{"formula": "LiTaIrAl", "sg": "F-43m", "xc": "r2SCAN meta-GGA", "nearest-neighbour Li–Al distance [angstrom]": 2.65, "nearest-neighbour Li–Ta distance [angstrom]": 2.65, "nearest-neighbour Ta–Ir distance [angstrom]": 2.65}